DFT results

Compound, Space group, Method, Calculated least direct gap [eV]
CdKSb, P2_13, HSE, 1.47
TcAlCaO6, F-43m, HSE, 1.59
TlNaCO3, C2/m, HSE, 3.38
sodium hexafluorophosphate, R-3m, HSE, 9.59
ReBiCs2O6, R3m, HSE, 3.46
ZnThPN, P4/nmm, HSE, 1.10
Sr3P14, P21/c, HSE, 2.49
Cs2NaGaF6, Fm-3m, HSE, 8.56